Calculated properties

* La₂TeI₂ (space group R3̄m, no. 166): anisotropic Eliashberg theory in PBEsol T_c obtained by solving the anisotropic Eliashberg equations 0.1 K